Simulation summary

* AgAlSn in I4mm: PBE (remark: doubtful: it includes the strain energy of another functional's geometry) energy of formation 0.09 eV/atom
* WMoS₃Se in P3m1: PBE+D3(BJ) energy of formation -0.87 eV/atom
* WGa₃ in I4/mmm: PW91 energy of formation 0.18 eV/atom
* ZnS in P6₃/mmc: PBEsol energy of formation -0.54 eV/atom; vs expt.: ZnS (F-43m): formation enthalpy -205.98 kJ/mol (298 K, more stable of two crystalline forms)
* Sn2CGe in P3m1: SCAN energy of formation 0.68 eV/atom
* Heusler LiPd₂Ge: rev-vdW-DF2 energy of formation -0.54 eV/atom
* GaSi2VO8 in I-4m2: PBE energy of formation -2.14 eV/atom
* HfPtSe₄ in P2/m: PBE (remark: doubtful: it includes the strain energy of another functional's geometry) energy of formation -0.76 eV/atom
* VCrS4 in P-6m2: optB86b-vdW (remark: doubtful: it includes the strain energy of another functional's geometry) energy of formation -0.93 eV/atom
* KSnAs in P6₃mc: TPSS (remark: doubtful: it includes the strain energy of another functional's geometry) energy of formation -0.42 eV/atom
* SrCaFe₂O₆ in P4/mmm: revPBE (remark: doubtful: it includes the strain energy of another functional's geometry) energy of formation -2.03 eV/atom
* TiPb₂NbO₆ in Pmm2: MACE-MPA-0 (machine-learned potential) energy of formation -2.27 eV/atom
* FePd in P6₃/mmc: PBEsol energy of formation 0.04 eV/atom
* MnNbSn₂ in P2₁: AM05 (remark: doubtful: it includes the strain energy of another functional's geometry) energy of formation 0.08 eV/atom
* B2NSb in Amm2: LDA (remark: doubtful: it includes the strain energy of another functional's geometry) energy of formation 0.51 eV/atom
* GeAsSe, 2D sheet: r2SCAN+rVV10 (remark: doubtful: it includes the strain energy of another functional's geometry) energy of formation -0.13 eV/atom